DFT results

## La4O8Pt in Cmmm
M06-HF results
calculated band gap: 10.04 eV